Computed values

Task: estimate the r2SCAN+rVV10 result for the ligand transfer F* + GaCl3 → Cl* + GaFCl2, which hands Cl to a top Hf atom (originally bonded to 6 F) on HfF<sub>4</sub> (100) (1.52 nm² cell).
Answer: chlorine-hafnium distance in the transition-state geometry, for the bond that forms 2.43 Å, gallium-fluorine distance in the transition-state geometry, for the bond that forms 1.90 Å, gallium-chlorine distance in the transition-state geometry, for the bond that breaks 2.70 Å, fluorine-hafnium distance in the transition-state geometry, for the bond that breaks 2.13 Å and lower-bound estimate of the imaginary harmonic frequency at the transition state 69 cm^-1